{"formula": "UTl3F8", "sg": "I4/mmm, tetragonal", "xc": "r2SCAN+U", "cell volume per atom [Å³ per atom]": 19}
{"formula": "TmAlCO", "sg": "P63mc", "xc": "DFT (r2SCAN)", "cell volume per atom [Å³ per atom]": 13}
{"formula": "BaPt2InGa", "sg": "P4/nmm", "xc": "DFT (r2SCAN)", "cell volume per atom [Å³ per atom]": 22}
{"formula": "Sn2TlKBr6", "sg": "R3, rhombohedral", "xc": "r2SCAN+rVV10", "cell volume per atom [Å³ per atom]": 35}
{"formula": "Al3CuSc2", "sg": "Pmm2, orthorhombic", "xc": "DFT (r2SCAN)", "cell volume per atom [Å³ per atom]": 18}
{"formula": "CrCu2Te4", "sg": "I-42m, tetragonal", "xc": "r2SCAN+rVV10", "cell volume per atom [Å³ per atom]": 26}
{"formula": "Y3CeTl4S8", "sg": "R-3m, rhombohedral", "xc": "r2SCAN+rVV10", "cell volume per atom [Å³ per atom]": 26}
{"formula": "LaKTe4", "sg": "P4/nbm, tetragonal", "xc": "r2SCAN+rVV10", "cell volume per atom [Å³ per atom]": 36}
{"formula": "CrLi3Cl6", "sg": "R-3, rhombohedral", "xc": "r2SCAN+U", "cell volume per atom [Å³ per atom]": 20}
{"formula": "Ni4Ca3As4", "sg": "Pmmm, orthorhombic", "xc": "DFT (r2SCAN)", "cell volume per atom [Å³ per atom]": 18}
{"formula": "TiW8", "sg": "I4/mmm", "xc": "DFT (r2SCAN)", "cell volume per atom [Å³ per atom]": 16}
{"formula": "NH4ZnBr3", "sg": "P1, triclinic", "xc": "r2SCAN+rVV10", "cell volume per atom [Å³ per atom]": 19}
{"formula": "C14H18Br2N2O2", "sg": "P2_1/c, monoclinic", "xc": "r2SCAN+rVV10", "cell volume per atom [Å³ per atom]": 10}
{"formula": "RuBa3O6", "sg": "P2_1/c, monoclinic", "xc": "DFT (r2SCAN)", "cell volume per atom [Å³ per atom]": 17}
{"formula": "HfMnNi6", "sg": "P63/mmc", "xc": "DFT (r2SCAN)", "cell volume per atom [Å³ per atom]": 12}
{"formula": "Li2UN2", "sg": "P-3m1", "xc": "DFT (r2SCAN)", "cell volume per atom [Å³ per atom]": 12}